BaZnAsF in P4/nmm | DFT (r2SCAN) | lowest optical phonon at the zone centre (negative if imaginary): 67.22 cm⁻¹ | mean lattice thermal conductivity at 300 K: 4.330 W/(m K) | lattice thermal conductivity across the c axis at 300 K: 4.680 W/(m K) | mean lattice thermal conductivity at 300 K with a single isotope of each element: 4.357 W/(m K)
Cs3Ag2Cl2Br3 in I4/mmm, +1% uniaxial strain along [110] | DFT (r2SCAN) | lowest optical phonon at the zone centre (negative if imaginary): 15.71 cm⁻¹ | mean electronic relative permittivity: 2.877 | long-wavelength refractive index (mean over directions): 1.696
Ga₂AlAsN₂ in P3m1 | DFT (PBEsol) | lowest optical phonon at the zone centre (negative if imaginary): 64.70 cm⁻¹
K₂ZnGeO₄ in I4̄ | DFT (PBEsol) | lowest optical phonon at the zone centre (negative if imaginary): 95.78 cm⁻¹ | mean electronic relative permittivity: 3.199 | long-wavelength refractive index (mean over directions): 1.789 | birefringence (extraordinary less ordinary index): -0.027
MgSnN2 in I-42d | PET-OMat-S (machine-learned potential) | lowest optical phonon at the zone centre (negative if imaginary): 161.5 cm⁻¹
BaBi in P-62m | DFT (r2SCAN) | lowest optical phonon at the zone centre (negative if imaginary): 45.09 cm⁻¹
CaLaAuIn in F4̄3m | AM05 | lowest optical phonon at the zone centre (negative if imaginary): 52.10 cm⁻¹
Ta₂ZrMoP₄ in Pmm2 | MACE-MPA-0 (machine-learned potential) | lowest optical phonon at the zone centre (negative if imaginary): 76.45 cm⁻¹